compound	theory	closest H(ads)–Ru(surf) contact [Å]	closest C(ads)–Ru(surf) contact [Å]	closest O(ads)–Ru(surf) contact [Å]	carbon–hydrogen bond length in the adsorbate [Å]	longest C-C bond length in the adsorbate [Å]	carbon–oxygen bond length in the adsorbate [Å]
cyclo[C(CH(CH3)2)CH(O)CHC(CH3)CHCH](ads) on Ru(0001)	rev-vdW-DF2	1.99	2.15	1.97	1.15	1.54	1.42